{"compound": "Cu4Mg2V6O21", "space_group": "P1", "method": "DFT (r2SCAN)", "electron effective mass at 5° from [1−10] [m_e]": 4.1, "electron effective mass at 5° from [110] [m_e]": 16}